Calculated properties

Crystal; Space group; Case; Functional; Remark; Result
hexagonal Al2Zr6P(10-10); P-62m, #189; 13.0 Å thin film; DFT (r2SCAN); -; "average nearest-neighbor distance ⟨d_NN⟩ 2.772 angstrom; height difference between the highest and lowest nuclei in the film 11.24 angstrom; minimum nearest-neighbour distance 2.653 angstrom"
TiZrSi; -; (001) surface slab, roughly 7 angstroms thick, using the ordered phase's crystallographic axes, outermost zirconium atoms replaced by vanadium; DFT (PBEsol); -; "average nearest-neighbor distance ⟨d_NN⟩ 2.643 angstrom; thickness excluding van der Waals radii 4.085 angstrom; nearest-neighbor distance between a substituted site and the rest of the film 2.643 angstrom"
hexagonal AlCrTi4N2(11-20); P-6m2, #187; 5.9 Å thin film; DFT (r2SCAN); doubtful; "average nearest-neighbor distance ⟨d_NN⟩ 2.134 angstrom; height difference between the highest and lowest nuclei in the film 4.476 angstrom; minimum nearest-neighbour distance 1.912 angstrom"
tetragonal RuBaP(100); P4/nmm, #129; 8.1 Å thin film; DFT (r2SCAN); -; "average nearest-neighbor distance ⟨d_NN⟩ 2.579 angstrom; height difference between the highest and lowest nuclei in the film 6.743 angstrom; minimum nearest-neighbour distance 2.286 angstrom"
B3N2As; I-4m2; (100) surface, 8.5 Å film; DFT (r2SCAN); -; "average nearest-neighbor distance ⟨d_NN⟩ 1.626 angstrom; height difference between the highest and lowest nuclei in the film 7.900 angstrom; minimum nearest-neighbour distance 1.493 angstrom"
tetragonal ordered Hg0.8Zn0.2S(100); I-4m2, #119; 4.1 Å thin film; DFT (PBEsol); -; "average nearest-neighbor distance ⟨d_NN⟩ 2.391 angstrom; height difference between the highest and lowest nuclei in the film 2.496 angstrom; minimum nearest-neighbour distance 2.243 angstrom"
IrLa3; -; (100) surface slab, roughly 11 Å in thickness, outermost La sites occupied by Y; DFT (PBEsol); -; "average nearest-neighbor distance ⟨d_NN⟩ 2.782 angstrom; thickness excluding van der Waals radii 9.732 angstrom; nearest-neighbor distance between a substituted site and the rest of the film 2.629 angstrom"
Zn2Ni2NbTi; -; (10-10) surface slab, roughly 15 Å in thickness, outermost Ni sites occupied by Pt; DFT (PBEsol); -; "average nearest-neighbor distance ⟨d_NN⟩ 2.484 angstrom; thickness excluding van der Waals radii 13.79 angstrom; nearest-neighbor distance between a substituted site and the rest of the film 2.507 angstrom"
tetragonal GdRbTe4(100); P4/nbm, #125; 13.5 Å thin film; DFT (PBEsol); -; "average nearest-neighbor distance ⟨d_NN⟩ 3.004 angstrom; height difference between the highest and lowest nuclei in the film 12.06 angstrom; minimum nearest-neighbour distance 2.798 angstrom"
BaCuSn; P4/nmm; (100) surface, 7.0 Å film; DFT (r2SCAN); -; "average nearest-neighbor distance ⟨d_NN⟩ 2.866 angstrom; height difference between the highest and lowest nuclei in the film 5.128 angstrom; minimum nearest-neighbour distance 2.649 angstrom"
trigonal Pt2SnSe6; P-31m, #162; two-dimensional crystal, layer number N = 1; HSE06+D3; -; "average nearest-neighbor distance ⟨d_NN⟩ 2.519 angstrom; thickness excluding van der Waals radii 2.792 angstrom; a-axis length 6.427 angstrom"
orthorhombic Zr6Hf3N(010); Cmc21, #36; 8.4 Å thin film; DFT (r2SCAN); -; "average nearest-neighbor distance ⟨d_NN⟩ 2.480 angstrom; height difference between the highest and lowest nuclei in the film 6.406 angstrom; minimum nearest-neighbour distance 2.147 angstrom"